## TiWO5 (Pm), at 2.5 GPa
PBEsol results
remark: doubtful
electron effective mass m*: 0.68 m0

## In4Ga2P3As3 (Cm), -1% (001) biaxial strain
optB86b-vdW results
remark: doubtful: the gap is so narrow that the bands may be inverted
electron effective mass m*: 0.03 m0

## GaS (gallium(II) sulfide), sheet
PBEsol results
electron effective mass m*: 0.21 m0

## LaBiAl2O6 (P4_2/mcm), at 12 GPa
r2SCAN results
electron effective mass m*: 0.48 m0

## Pb2ZrSnO6 (Amm2), (100)-plane biaxial strain: -2.25%, cell clamped out of plane
PBEsol results
electron effective mass m*: 0.30 m0

## InGa3Se4 (P3m1)
PBE+D3(BJ) results
electron effective mass m*: 0.10 m0

## rhombohedral cesium germanium tribromide, shear strain of +2.25% between the [0001] and [11-20] directions
r2SCAN+D3(BJ) results
electron effective mass m*: 0.13 m0

## hafnon (hafnium orthosilicate)
WC results
remark: doubtful
electron effective mass m*: 4.09 m0

## Ge2SeTe (Cm), Cm ordering, 39% unlike pairs
r2SCAN results
remark: doubtful
electron effective mass m*: 0.21 m0

## Zr3Ge3N8 (C2), -0.5% (100) biaxial strain
r2SCAN results
electron effective mass m*: 0.71 m0

## Ba3SrTe4 (Pm-3m)
r2SCAN results
electron effective mass m*: 0.38 m0

## KCrAs2O7 (C2)
PBEsol results
electron effective mass m*: 0.71 m0

## MoSSe, sheet, isotropic in-plane strain of +3%
rSCAN results
electron effective mass m*: 0.42 m0

## Ba2ZrTiO6 (P4/mmm)
r2SCAN results
electron effective mass m*: 0.68 m0

## Pb2HfTiO6 (Fm-3m)
PBE+U results
electron effective mass m*: 0.27 m0

## KTlAl2F8 (Cmmm)
PBEsol results
electron effective mass m*: 0.74 m0

## Li3CaMnAs3 (R-3)
PBE results
remark: doubtful
electron effective mass m*: 1.34 m0

## Al4P3As (Cm)
GLLB-SC results
remark: doubtful
electron effective mass m*: 0.33 m0

## Al4PAs3 (P-43m)
optB88-vdW results
electron effective mass m*: 0.32 m0

## HfZr2O6 (I4/mmm), at 6 GPa
PBE results
electron effective mass m*: 0.79 m0

## TiO2 (P3221)
GFN1-xTB (tight binding) results
electron effective mass m*: 2.01 m0
lab value: TiO2 (anatase, I41/amd): electron mass 1 m_e (smallest effective mass, slightly oxygen-deficient)

## Si3GeN4SeO (P1)
PBEsol results
electron effective mass m*: 0.68 m0

## GeSi5N8 (I-4), (100)-plane biaxial strain: +4.5%, cell clamped out of plane
r2SCAN+D3(BJ)-ATM results
electron effective mass m*: 0.44 m0

## Cd3ZnS4 (P3m1), +2.4% (0001) biaxial strain
LDA results
electron effective mass m*: 0.12 m0